Simulation summary

According to OFR2, NbMg$_3$SbO$_8$ in R3m has a formation energy referenced to the R$\bar{3}$m phases of Mg$_3$Sb$_2$O$_8$ and Mg$_3$Nb$_2$O$_8$ of -1.331 meV per atom.